First-principles data

bare AlN(10-10), ordered monolayer of the thiol C11H25NS (R-SH → RS* + H*, R = 11-aminoundecyl, H* on a surface anion)
functional: BEEF-vdW on rev-vdW-DF2 geometries
remark: not checked against measurements; a small difference, which magnifies errors
energy change per molecule added on taking the packing density from 2.59 to 3.24 per nm² (negative if energy is released): -3.5 eV
energy change per molecule added on taking the packing density from 3.24 to 4.32 per nm² (negative if energy is released): -3.5 eV

bare MgO(100) surface, ordered monolayer of the phosphonic acid C4H11O3P (R-PO(OH)2 → RPO3H* + H*, R = butyl, H* on a surface anion)
functional: optB88-vdW on rev-vdW-DF2 geometries
remark: not checked against measurements; a small difference, which magnifies errors; at one density or more, protons moved, so the layer isn't quite the equation's product; at one density or more, the molecules pull a cation off the surface, and may etch it
energy change per molecule added on taking the packing density from 3.79 to 4.55 per nm² (negative if energy is released): -5.2 eV

bare RuO2(110) surface, ordered monolayer of the carboxylic acid C13H26O2 (R-COOH → RCOO* + H*, R = dodecyl, H* on a surface anion)
functional: optB88-vdW on rev-vdW-DF2 geometries
remark: not checked against measurements; r2SCAN+rVV10's magnetism here may be an artefact; a small difference, which magnifies errors; at one density or more, not every molecule is bonded to the surface; at one density or more, protons moved, so the layer isn't quite the equation's product; at one density or more, without spin, though the layer may be magnetic
energy change per molecule added on taking the packing density from 3.40 to 5.10 per nm² (negative if energy is released): -2.2 eV